Task: estimate the optB86b-vdW result for a (100) surface slab of Al<sub>3</sub>P<sub>2</sub>As (about 8 Å thick ({110} on the underlying cubic axes), with N for the outermost As).
Answer: calculated lowest direct band-gap energy E<sub>dir</sub> 1.620 eV